| compound | space group | system | method | remark | result |
|---|---|---|---|---|---|
| Zr2FeSi3 | P6_3/mmc | - | revTPSS | doubtful: it includes the strain energy of another functional's geometry | formation energy -0.81 eV/atom |
| H3CdSBr3 | P1 | - | DFT (LDA) | - | volume 20.7 Å³/atom |
| In3GaPAs3 | Cm | +2% biaxial strain in the (001) plane, other dimensions held | DFT-HSE06 | - | calculated smallest direct gap 0.369 eV |
| MgIn2SiN4 | I-42m | +1.6% biaxial strain in the (001) plane | DFT-HSE06 | - | lattice constant a 4.858 Å; lattice constant c 8.810 Å; density 5.400 g/cm³; mean distance to the nearest neighbour 1.909 Å; shortest distance from Si to its first shell of neighbours 1.766 Å; longest distance from Si to its first shell of neighbours 1.766 Å |
| PbCu2SiTe4 | I222 | on the lattice of BaCu2SiTe4 | DFT-r2SCAN | - | mean distance to the nearest neighbour 2.625 Å; mean distance from the Pb site to its 8 nearest neighbours 3.616 Å |
| Cu2Ga3Sn | Cmmm | - | PET-OMAD-S (machine-learned potential) | - | lowest optical phonon at the zone centre (negative if imaginary) -55.98 cm⁻¹ |
| C7H10O5 | P2_1 | at 0.5 GPa | rVV10 | without LO-TO splitting | highest zone-center phonon 3164 cm-1 |
| Sc6PtSe2 | P-62m | - | r²SCAN+SOC | - | volume 20.2 Å³/atom |
| WMoIr2Co4 | Amm2 | - | DFT-r2SCAN | - | magnetic moment 0.46 μB/atom |
| Sc2CoAl | P4/mmm | - | DFT-HSE06 | - | calculated band gap 0.00 eV |
| PbSn2Mg2Te5 | I4mm | +3% uniaxial strain along [110] | DFT-HSE06 | - | volume 31.2 Å³/atom |
| Ca8Te3SeH8 | C2/m | - | DFT-r2SCAN | - | formation energy -1.18 eV/atom |